## S7SeTaW3 [No. 6], neutral missing tungsten atom (v_W) (next to 4 S and 2 Se), 24-atom cell, μi = μi(pure element)
HSE06+D3(BJ) results
remark: doubtful: it includes the strain energy of another functional's geometry
formation energy: 6.30 eV

## SSb3Zr5 [No. 162], neutral missing zirconium atom (v_Zr) (17-fold site), 54-atom cell, μi = μi(pure element)
OFR2 results
remark: doubtful: it includes the strain energy of another functional's geometry
formation energy: 1.39 eV

## AsMnNi14 [No. 123], neutral missing nickel atom (v_Ni) (site 1 of 5), 32-atom cell, μi = μi(pure element)
PBEsol results
formation energy: 1.54 eV

## AgAu6Sr2Zn [No. 12], neutral missing gold atom (v_Au) (site 2 of 2), 30-atom cell, μi = μi(pure element)
PET-OMAD-S (machine-learned potential) results
formation energy: 0.96 eV

## Sr2Pt4Al3Si [C222], neutral Si interstitial, 30-atom cell, from the pure elements
N12 results
remark: doubtful: it includes the strain energy of another functional's geometry
formation energy: 1.24 eV

## PtZn3 [Pm-3m], neutral O interstitial, 32-atom cell, Pt-rich
PBEsol results
remark: doubtful
formation energy: -1.38 eV

## Ba3In5 [No. 194], neutral antisite indium on the barium sublattice (In_Ba) (18-fold site), Ba-rich environment, 32 atoms per supercell
PBEsol results
formation energy: 2.49 eV

## Ba2BiNbO6 [No. 146], neutral missing oxygen atom (v_O) (3-fold site), 30-atom cell, μi = μi(pure element)
SCAN+rVV10 results
remark: doubtful: it includes the strain energy of another functional's geometry
formation energy: 3.77 eV

## MnAu7 [I4/mmm], neutral Au vacancy (site 2 of 3), 32-atom cell, Au-rich
PET-OMat-S (machine-learned potential) results
formation energy: 0.51 eV

## HfNi2Si2Ti [No. 31], neutral missing nickel atom (v_Ni) (12-fold site), 24-atom cell, μi = μi(pure element)
PET-OMat-S (machine-learned potential) results
formation energy: 2.03 eV

## AsIn5Sb4 [No. 8], neutral antisite arsenic on the indium sublattice (As_In) (next to 2 As and 2 Sb), 30-atom cell, μi = μi(pure element)
MACE-MPA-0 (machine-learned potential) results
formation energy: 1.10 eV

## La2Cu6P3 [P31m], neutral La interstitial, 33-atom cell, from the pure elements
r2SCAN results
formation energy: 3.60 eV

## Na3AuIn2 [Fd-3m], neutral In interstitial, 24-atom cell, from the pure elements
r2SCAN results
formation energy: 0.48 eV

## C2Hf2N5Ti5 [No. 12], neutral missing hafnium atom (v_Hf), 42-atom cell, μi = μi(pure element)
SevenNet-0 (machine-learned potential) results
formation energy: 4.34 eV

## F6InPt [No. 2], neutral missing platinum atom (v_Pt), 32-atom cell, μi = μi(pure element)
PBEsol results
formation energy: -0.57 eV

## AsLa2Se [No. 123], neutral missing arsenic atom (v_As), 32-atom cell, μi = μi(pure element)
PET-OMAD-S (machine-learned potential) results
formation energy: 2.94 eV

## Ba4In6Sr [No. 187], neutral missing indium atom (v_In) (10-fold site), 33-atom cell, μi = μi(pure element)
r2SCAN results
formation energy: 1.32 eV

## Ga5InPSb5 [No. 156], neutral antisite indium on the gallium sublattice (In_Ga) (site 3 of 5), 36-atom cell, μi = μi(pure element)
SevenNet-l3i5+D3(BJ) (machine-learned potential) results
formation energy: 0.25 eV

## RbYIn2I6 [R3], neutral Y interstitial, 30-atom cell, from the pure elements
PBEsol results
formation energy: 0.07 eV

## MoS8TaW2 [No. 1], neutral antisite sulfur on the tungsten sublattice (S_W) (site 1 of 2), 24-atom cell, μi = μi(pure element)
HSE06+D3(BJ) results
remark: doubtful: it includes the strain energy of another functional's geometry
formation energy: 4.78 eV

## AsCoPd5 [No. 123], neutral interstitial arsenic (As_i), 28-atom cell, μi = μi(pure element)
optPBE-vdW results
remark: doubtful: it includes the strain energy of another functional's geometry
formation energy: 1.12 eV

## CuTi4InSe8 [I-4m2], neutral Cu-on-Se antisite (next to 1 Cu and 3 Ti), 28-atom cell, from the pure elements
PBEsol results
formation energy: 3.99 eV

## ZrIn6 [Fm-3m], neutral He interstitial, 28-atom cell, In-rich
r2SCAN results
formation energy: 0.35 eV

## Hf2Se3Te [C2/m], neutral O interstitial, 24-atom cell, from the pure elements
OFR2 results
remark: doubtful: it includes the strain energy of another functional's geometry
formation energy: -1.77 eV